DFT results

Q: What does DFT-HSE06 give for In7P3As3Sb (space group Imm2) (+2.25% shear strain between [100] and [001])?
A: The calculated band gap E_g is 0.49 eV.

Q: What does DFT-PBEsol give for In3Ga4Sb3As4 (space group R3m) (-3% biaxial strain in the (10-10) plane, other dimensions held)?
A: The calculated band gap E_g is 0.00 eV.

Q: What does DFT-HSE06 give for Ir3Ge (space group Pm-3m, No. 221) (with the lattice vectors of Ni3Ge)?
A: The calculated band gap E_g is 0.00 eV.

Q: What does DFT-PBEsol give for CrTa4NbGe6 (space group P2/m)?
A: The calculated band gap E_g is 0.00 eV.

Q: What does PBEsol+D3(BJ) give for Pb3GeO8 (space group P2, No. 3) ((001) in-plane biaxial strain of -4.5%)?
A: The calculated band gap E_g is 0.00 eV.

Task: estimate the vdW-DF2 result for ScAuSnS3 (space group Cmcm, No. 63) (with the lattice vectors of YAuSnS3).
Answer: calculated band gap E_g 0.91 eV

Q: What does HSE03 give for calcium zirconium selenide (space group Pnma, No. 62) (with the lattice vectors of SrZrSe3)?
A: The calculated band gap E_g is 1.04 eV.

Q: What does DFT-HSE06 give for sodium niobate (space group P4mm, No. 99) ([001]–[110] shear strain: +5.4%)?
A: The calculated band gap E_g is 3.45 eV.
In experiments on unstrained NaNbO3 (Pbcm), the band gap is 3.48 eV.

Q: What does LAK give for Ga5AlAs2Sb4 (space group C2, No. 5)?
A: The calculated band gap E_g is 0.95 eV.

Task: estimate the DFT-r2SCAN result for CdSr2RhO5 (space group Immm, No. 71) (-2.25% biaxial (001) strain at constant perpendicular cell length).
Answer: calculated band gap E_g 0.00 eV

Task: estimate the DFT-r2SCAN result for U2Cu4P5 (space group I4/mmm).
Answer: calculated band gap E_g 0.00 eV

Q: What does evGW0@r2SCAN give for Na2Se5 (space group C2/m) (+2.25% shear strain between [001] and [010])?
A: The calculated band gap E_g is 1.40 eV.

Task: estimate the SCAN+rVV10 result for magnesium tetraboride (space group Pnma, No. 62) ((100) in-plane biaxial strain of +2.4%).
Answer: calculated band gap E_g 0.42 eV

Task: estimate the DFT-HSE06 result for HfAu4Zn (space group F-43m, No. 216).
Answer: calculated band gap E_g 0.00 eV

Q: What does HSE06@PBE give for cubic sodium selenoantimonate (space group I-43m, No. 217)?
A: The calculated band gap E_g is 1.79 eV.

Q: What does DFT-HSE06 give for NaAu3ZrTe4 (space group P-42m)?
A: The calculated band gap E_g is 1.28 eV.

Q: What does DFT-r2SCAN give for RbVBr3 (space group P63/mmc)?
A: The calculated band gap E_g is 1.63 eV.

Task: estimate the vdW-DF2 result for Zr6GeP2 (space group P-62m, No. 189).
Answer: calculated band gap E_g 0.00 eV

Q: What does DFT-PBEsol give for Pd9Ni2S (space group P4/mmm)?
A: The calculated band gap E_g is 0.00 eV.

Task: estimate the DFT-r2SCAN result for Si2H2Cl4 (space group P21/c, No. 14).
Answer: calculated band gap E_g 5.06 eV

Q: What does DFT-r2SCAN give for CdInAsS (space group R3m, No. 160)?
A: The calculated band gap E_g is 0.53 eV.

Q: What does DFT-HSE06 give for Pb2Lu2O5 (space group P4/mmm) (on the lattice of Ba2Lu2O5)?
A: The calculated band gap E_g is 1.41 eV.

Task: estimate the DFT-PBEsol result for Sn2Cd3Se3Te2 (space group R3m, No. 160).
Answer: calculated band gap E_g 0.57 eV

Q: What does DFT-PBEsol give for ZnIrH6 (space group R-3)?
A: The calculated band gap E_g is 0.00 eV.